Crystal & Space group & System & Theory & Remark & Result \\
\hline
wurtzite ZnO & P63mc & In on Zn's site & r²SCAN & - & Bader charge of the In atom in charge state +1 1.84 e \\
adsorbate-free In$_2$O$_3$(111) (bixbyite) & - & top In atom (originally bonded to 5 O) carrying 3 Cl and 2 THF (the surface has 3 H on its O atoms), simulation cell with a 1.78 nm² cross-section parallel to the surface & r²SCAN+rVV10 & a state may be metastable & In Bader charge 1.86 e; Σq_Bader over the ligands -1.85 e; outward atomic displacement of In 2.94 angstrom; shortest In-surface bond distance, d$_{min}$ 2.02 angstrom; number of bonds still linking the In atom to the surface 1 \\
InF3(01-12) & - & top In atom (originally bonded to 6 F) carrying 3 Cl (the surface has 3 F fewer), 1.17 nm² cell & r²SCAN+rVV10 & a state may be metastable & In Bader charge 1.99 e; Σq_Bader over the ligands -1.71 e; outward atomic displacement of In 0.52 angstrom; shortest In-surface bond distance, d$_{min}$ 2.09 angstrom; number of bonds still linking the In atom to the surface 3 \\
cuprite Cu$_2$O & - & substitutional In impurity at the Cu site & r²SCAN & - & Bader charge of the In atom in charge state +2 1.17 e; Bader charge of the In atom in charge state +1 0.92 e; Bader charge of the In atom in charge state 0 0.70 e \\
diamond cubic Si & Fd-3m & In on Si's site & r²SCAN & may be far off, from a poor partition & Bader charge of the In atom in charge state 0 0.26 e; Bader charge of the In atom in charge state -1 0.22 e \\